Computed values

Crystal	Space group	Case	Theory	Remark	Result
aluminium nitride	-	hafnium–vacancy complex (Hf_{Al}–V_{Al}), charge -1, spin 1/2, about C1 symmetry, nucleus: Al with 4 N at 1.87 to 1.90 Å, 1.87 Å from the atom with the most spin	DD-PBE0 on HSE06 geometries	the sign means little, as η is near 1	quadrupole coupling constant CQ(²⁷Al) 3.85 MHz
alpha-aluminum(III) oxide	#167	molybdenum substituting for aluminum (Mo_{Al}), charge +1, spin 1, about C1 symmetry, nucleus: Al with 6 O at 1.82 to 2.01 Å, 2.87 Å from the atom with the most spin	DD-PBE0 on HSE06 geometries	-	quadrupole coupling constant CQ(²⁷Al) -2.73 MHz; N↑ − N↓ in the atom's Voronoi cell 0.002 electrons